Computed values

compound  symmetry  system  theory  remark  result
Co5Fe2(100) slab  C2/m  12.2-Å-thick slab  PBEsol  -  density of states within about 0.2 eV of the Fermi level 0.917 states/eV per atom; spin polarisation near the Fermi level -61.98 %; largest spin moment on one atom 2.790 μB
hexagonal magnesium diboride(11-20) slab  -  6.2-Å-thick slab  PBE  -  density of states within about 0.2 eV of the Fermi level 0.315 states/eV per atom
Ta2MoCo  Fm-3m  -  PBE  -  density of states within about 0.2 eV of the Fermi level 0.736 states/eV per atom; spin polarisation near the Fermi level 41.57 %; largest spin moment on one atom 0.856 μB
MnP-type PdSi  Pnma  (001) surface, 9.2 Å film  PBE  -  density of states within about 0.2 eV of the Fermi level 0.445 states/eV per atom
TiNbC2  P4/mmm  (110) surface, 4.4 Å film  WC  -  density of states within about 0.2 eV of the Fermi level 0.377 states/eV per atom
CuZnSe2  R3m  -  PBEsol  -  density of states within about 0.2 eV of the Fermi level 0.477 states/eV per atom; mean Fermi velocity 4.578 10⁵ m/s
AgCuAl2  -  (110) film, about 8 Å thick  PBE  -  density of states within about 0.2 eV of the Fermi level 0.356 states/eV per atom
MoHfAs2  Imm2  -  AM05  -  density of states within about 0.2 eV of the Fermi level 0.195 states/eV per atom; mean Fermi velocity 3.199 10⁵ m/s
S-phase Al2CuMg(001) slab  -  10.6-Å-thick slab  PBEsol  -  density of states within about 0.2 eV of the Fermi level 0.463 states/eV per atom
TiZrN2(110) slab  P4/mmm  6.6-Å-thick slab  PBEsol  -  density of states within about 0.2 eV of the Fermi level 0.432 states/eV per atom
AgCo(11-20) slab  P-6m2  8.1-Å-thick slab  PBE  -  density of states within about 0.2 eV of the Fermi level 1.073 states/eV per atom; spin polarisation near the Fermi level -67.68 %; largest spin moment on one atom 1.810 μB
beta-tin(110) slab  I4_1/amd  8.2-Å-thick slab  LDA (VWN)  doubtful  density of states within about 0.2 eV of the Fermi level 0.671 states/eV per atom
body-centered cubic tungsten(110) slab  -  4.5-Å-thick slab  PBE  -  density of states within about 0.2 eV of the Fermi level 0.973 states/eV per atom
YInN2  P4/mmm  (110) surface, 4.8 Å film  PW91  doubtful  density of states within about 0.2 eV of the Fermi level 0.097 states/eV per atom
mitrofanovite Pt3Te4  -  -  PBE  -  density of states within about 0.2 eV of the Fermi level 0.334 states/eV per atom
Nb2Ti3N5(110) slab  I4/mmm  4.3-Å-thick slab  PBE  -  density of states within about 0.2 eV of the Fermi level 0.612 states/eV per atom